Simulation summary

| crystal | case | method | remark | Ta 4f7/2 chemical shift referenced to the substrate's own Ta 4f7/2 line [eV] |
|---|---|---|---|---|
| bare cubic TaN(100), distorted | surface Ta atom (bonded to 5 N, and to C of the adsorbate; 0.7 Å below the adsorbate-free surface's top heavy atom) beside reacted SiMe3(NHSiMe3) (split into C3H10NSi (on Ta) and C3H9Si (on Ta)), coverage 0.65 per nm² | RPBE ΔSCF on r2SCAN+rVV10 geometries | its lab check passed, but had no case like this; the thin slab distorts; the surface is metastable, as it has a lower form; the slab is probably too thin, so it may be 0.4 eV off; other products may be lower | -0.12 |